With SevenNet-0 (machine-learned potential), we obtain for Cr2Te3 (No. 148) (remark: without LO-TO splitting) a highest Γ-point phonon frequency of 198 cm⁻¹.
Calculations on Cs2HfBr5I (No. 107) ((110) biaxial strain, ε = -2%) with DFT (PBEsol) yield an orientationally averaged effective hole mass (harmonic average) of 0.763 m0, a strain energy Es of 1.926 meV atom⁻¹ and a mean biaxial stress (tension positive) of -0.424 GPa.